Formula; Case; Theory; Remark; Core-level Hf 4f7/2 binding energy (from the vacuum level of the adsorbate-free surface, calibrated to one measured line) [eV]
surface-hydroxylated m-HfO2(-111) (2.3 OH_t and 2.3 OH_br per nm²); "surface Hf atom (bonded to 6 O, and to O of the adsorbate; 1.8 Å below the adsorbate-free surface's top heavy atom; one of 2 alike) beside reacted CF3COOH (split into C2F3O2 (on Hf) and H (on O)), adsorbed at a surface density of 0.76 × 10¹⁴ per cm²"; r2SCAN ΔSCF on r2SCAN+rVV10 geometries; "its lab check passed, but had no case like this; its calibration, in a metal, may not carry over; other products may be lower; less sure for a transition metal in a compound"; 21.48